Simulation summary

Calculations on a stack of 6 WS2 monolayers in AbA/BcB/AbA/BcB/CaC/BcB order from the bottom (anion positions in capital letters, lowest atomic plane first) with rev-vdW-DF2 (remark: not checked against measurements) yield a change in average atomic-site electrostatic potential from layer 1 to layer 2 (numbered from the bottom up) of -51.4 mV, a change in average atomic-site electrostatic potential from layer 2 to layer 3 (numbered from the bottom up) of 59.9 mV, a change in average atomic-site electrostatic potential from layer 3 to layer 4 (numbered from the bottom up) of -60.7 mV, a change in average atomic-site electrostatic potential from layer 4 to layer 5 (numbered from the bottom up) of -60.3 mV and a change in average atomic-site electrostatic potential from layer 5 to layer 6 (numbered from the bottom up) of 51.4 mV.
Calculations on a bilayer of GaSe-type GaInS2 (S-In-Ga-S from the bottom) on SnS2 in AbC AccA stacking (stacking notation starts at the bottom, capitals mark anions, common in-plane lattice imposed on the layers) with HSE06-D3(BJ) on r²SCAN+rVV10 geometries (remark: not checked against measurements) yield an electrostatic potential difference (vacuum above minus vacuum below) of 460.4 mV.
Calculations on AB-type thermal ALD of MoSi2 on silicon-terminated hexagonal MoSi2(10-11) (A = MoBr4, B = Si2H6) (doses: 10 Pa for 2 s then 100 Pa for 10 s, with 5 s purges) with a mean-field microkinetic model on r²SCAN+rVV10//rev-vdW-DF2 (worse than guessing on published processes) (remark: this model missed its lab check; growth from the precursor alone may be false; some by-products' volatility is assumed; saturation is unsure, as dense layers rebuild the surface; self-limited growth; the amount may depend on the film's assumed reach) yield a net Mo GPC at 300 °C of 4.2 atoms/nm² and a net Si GPC at 300 °C of 8.3 atoms/nm².
Calculations on Sn interstitial in amorphous SiOCN with an H content of 11% (charge: 0, configurational average over supercells) with PBEsol on r²SCAN geometries (remark: not checked against measurements; the glass is a bond-switching model; a lower path may be missing) yield an E_m for migration 10 Å away from the lowest-energy site of 2.64 eV.
Calculations on subsurface interstitial S under the Ru(10-11) surface (1.5 S atoms/nm², most stable site 2.15 to 4.3 Å deep) with RPBE on rescaled rev-vdW-DF2 geometries (remark: the same calculation in rev-vdW-DF2 missed its lab check on pure metals; a host atom moved far off its site) yield a S absorption energy relative to H2S(g) − H2(g) (negative if exothermic) of 2.89 eV and an energy relative to adsorbed S of 5.44 eV.
With r²SCAN, we obtain for a single oxygen vacancy with an added NH unit near the amorphous SiO2/amorphous InGaZnO4 heterointerface (0.3 Å into the a-SiO2 from interface 1) (remark: one site in one model; one charge is only metastable; the passivant doesn't stay bonded at the defect; includes a wider rearrangement of the stack; an unsure charge correction; the same calculation in HSE06 missed its lab check) an E_t − E_v (+4/+3), a-InGaZnO4 of -0.36 eV.
Calculations on a Ga atom (bonded to 4 O; to 5 O without the defect; 3.61 Å from the defect) at an O vacancy with one H 2.5 Å away (charge -1; as H on metal; the missing O was bonded to 3 Ga; the metals nearest to the vacant site are Ga at 1.1 Å, Ga at 1.6 Å, Ga at 2.5 Å, Ga at 3.1 Å and Ga at 3.4 Å) in amorphous form of Ga2O3 with r²SCAN (remark: not checked against measurements; a learned potential made the glass; metals trap two of the electrons; without the cell's charged background, about 0.2 eV higher per unit of positive charge; with the core hole its sign may differ) yield an initial-state chemical shift of the Ga 1s binding energy from its mean in the defect-free film of -0.10 eV and an initial-state contribution to the Ga 1s binding energy shift, referenced to the same atom with no defect present of 0.00 eV.
Calculations on a pair made of calcium incorporated on the aluminum sublattice and calcium incorporated on the aluminum sublattice (Ca_{Al}–Ca_{Al}) in wurtzite AlN in P63mc, No. 186 (charge 0, spin 1, about C1 symmetry, nucleus: Al with 4 N at 1.86 to 1.90 Å, 3.81 Å from the atom with the most spin) with PBEsol on HSE06 geometries yield a ²⁷Al quadrupolar coupling constant of 4.75 MHz and a net spin within the atom's Voronoi cell of -0.002 electrons.
With LDA on r²SCAN+rVV10 geometries, we obtain for a shorted capacitor of polar (Pca21) ZrO2 (001) between Ti-ended TiN(111) electrodes (8 cation planes thick, rock-salt TiN strained to fit the film, abrupt single-domain model, polarization counted from cubic fluorite, with 1 O removed for each outermost cation at its top interface, polarized away from the top interface) (remark: the same calculation in HSE06 missed its lab check; a band edge is near the Fermi level in r2SCAN+rVV10, so carriers may spill into the film; electrons in the film probably pin an interface's barrier) an electron Schottky barrier height with polarization pointing away from the interface of 0.90 eV, a conduction-band offset from the electrode Fermi level (P toward the interface) of 0.26 eV, a φ_Bp at the interface where P points from the electrode into the film of 2.93 eV and a p-type Schottky barrier with polarisation pointing towards the interface of 3.57 eV.
Calculations on the reaction Al(CH3)2Cl* → Al(CH3)Cl* + CH3* on Al-terminated θ-CuAl2(001) precovered with 2.2 Me-amd per nm² (1.83 nm² cell, Me-amd: N,N'-dimethylacetamidinate) with r²SCAN+rVV10//rev-vdW-DF2 (remark: the same calculation in rev-vdW-DF2 missed its lab check on clean surfaces' barriers; the layer rearranges into a lower form than its reference; the layer has a lower arrangement that the search missed; the barrier may be too high, as the path starts above the reactants' lowest state; counts from the reactant's rearranged layer; the top may be too high, as its layer is in a higher form than the reactant's) yield a barrier height from the adsorbed reactant to the transition state of 0.97 eV.
Calculations on atomic Cl adsorbed on Ni/Si-terminated NiSi(111) precovered with 0.6 iPr-dad per nm² (1.54 nm² cell, iPr-dad: 1,4-diisopropyl-1,4-diazabutadiene) with RPBE//rev-vdW-DF2 (remark: the same calculation in rev-vdW-DF2 missed its lab check on clean surfaces; the clean surface's cell may differ in width) yield a ΔΔE_ads vs. clean surface (positive = weaker binding) of -0.05 eV.
With PBEsol on HSE06 geometries, we obtain for a pair made of a native nitrogen interstitial and iron incorporated on the gallium sublattice (N_{i}–Fe_{Ga}) in wurtzite GaN (charge +2, spin 2, about C1 symmetry, nucleus: Ga with 4 N at 1.93 to 1.96 Å, 3.2 Å from the atom with the most spin, mean of 2 alike) (remark: may be spin-contaminated; the isotropic part lacks core polarization) a Fermi contact term for ⁶⁹Ga of 11.7 MHz and a dipolar hyperfine coupling T(⁶⁹Ga) (A∥ = A_iso + 2T) of 1.78 MHz.
With HSE, we obtain for a V_O–H complex near the a-Al2O3/bixbyite In2O3(001) interface (5.2 Å into the a-Al2O3 from interface 1) (remark: one site in one model; the defect moves or rebonds away from this site; a lower structure may be missing; the passivant doesn't stay bonded at the defect; binding against interstitial H probably comes from the glass's unlike sites, not an attraction; includes a wider rearrangement of the stack; not checked against measurements) a binding energy (positive if bound) relative to interstitial H 4.9 Å into the amorphous Al2O3 (Fermi level at mid-gap of bixbyite In2O3) of 0.54 eV.
Calculations on the second transition state in the aqueous oxidation of the Ge-Ge bond of Ge(OH)F2-GeH3 (a cluster model of germanium) by H2O2 (3 further explicit waters, etchant at 1 mol/L, multistep oxidation; at this point: H transfer) with B3LYP-D4/C-PCM yield a Ge–Ge distance to the leaving group of 4.994 angstrom and a modulus of the imaginary frequency ω_i of 589 1/cm.
With r²SCAN, we obtain for one N atom replacing one O atom in amorphous Ga-Zn oxide (Ga:Zn atomic ratio 5:1) (at an O site with original Ga–O bond lengths of 1.84, 1.88 and 1.90 Å, E_F at the CBM, referenced to ½N2 and ½O2) (remark: a learned potential made the glass; not checked against measurements, and a related check on crystals missed; one site in one model) a formation energy at charge +1 of 6.21 eV and a formation energy at charge -1 of 3.32 eV.
With GGA-PBEsol, we obtain for the band of the O-H stretch of OH bonded to three Ti (4 modes per cell) on TiN(111) with a full layer of O on the sites of the next N layer and H on one O in three (cell covering 0.9 square nanometres) (remark: an idealized termination) a mean bond distance of the stretching bonds of 0.972 angstrom.